Simulation summary

Calculations on a neutral S self-interstitial in K2Sb2HfS6 in P-3 (33 atoms/cell) with LDA yield a calculated widest band gap in the vicinity of the Fermi level of 1.425 eV and a calculated HOMO-LUMO energy gap ΔEHL of 1.425 eV.
With HSE06@PBE, we obtain for a neutral O vacancy (site 1 of 2) in PbSb2O3S3 in Cm (27-atom cell) a calculated widest band gap in the vicinity of the Fermi level of 1.681 eV and a calculated HOMO-LUMO energy gap ΔEHL of 1.681 eV.
Calculations on MgSiO3 in C2/m with WC yield a calculated widest band gap in the vicinity of the Fermi level of 4.736 eV and a calculated HOMO-LUMO energy gap ΔEHL of 4.736 eV. Experiment gives MgSiO3 (enstatite, Pbca) a band gap of 8.8 eV (300 K, normal-incidence specular reflectance).
With HSEsol, we obtain for a neutral vacancy on the Al sublattice in AlSb in P3m1 (biaxially strained by -0.75% in the (0001) plane, cell of 36 atoms) (remark: doubtful: the step to a band edge, which was taken from another method's bands, may not hold here) a calculated widest band gap in the vicinity of the Fermi level of 0.996 eV and a calculated HOMO-LUMO energy gap ΔEHL of 0.000 eV. In the lab, undoped AlSb (F-43m) shows a band gap of 1.62 eV (300 K).